First-principles data

Q: What does HISS give for an O vacancy with added H and F near the interface of amorphous HfO2 on amorphous InGaZnO4 (5.7 Å into the amorphous HfO2 from interface 1) (remark: one site in one model; a lower structure may be missing; not checked against measurements)?
A: The fixed-charge (q = +2) binding energy relative to free H and F atoms, positive if bound is 7.91 eV, the ΔEb (positive if bound) vs. free H and F atoms, EF = Ev of amorphous InGaZnO₄ is 7.91 eV, the energy released on binding a free H atom and a free F atom, EF at mid-gap of a-InGaZnO₄ is 7.91 eV and the binding energy w.r.t. gas-phase H and F atoms, one of each (positive when bound), Fermi level at the conduction band edge of a-InGaZnO₄ is 7.91 eV.